First-principles data

[DFT-PBEsol] Ni1 Pt1 Si4 Ti2 (Pm), (001) biaxial strain, ε = +0.5%: near-Fermi-level density of states (DOS, window half-width ≈ 0.2 eV) = 0.305 states/eV per atom
[DFT-PBE] As1 Fe4 (P-43m) (remark: doubtful): near-Fermi-level density of states (DOS, window half-width ≈ 0.2 eV) = 1.096 states/eV per atom
[PW91] S2 Ti1 (P-3m1), (0001) biaxial strain, ε = -3%: near-Fermi-level density of states (DOS, window half-width ≈ 0.2 eV) = 0.229 states/eV per atom, mean Fermi velocity ⟨vF⟩ = 4.175 10⁵ m/s
[DFT-PBE] GeSi2C2Sn (Cm), +0.75% biaxial strain in the (100) plane: near-Fermi-level density of states (DOS, window half-width ≈ 0.2 eV) = 0.092 states/eV per atom, strain energy Es = 1.305 meV/atom, average in-plane normal stress (+ tensile, − compressive) = 1.926 GPa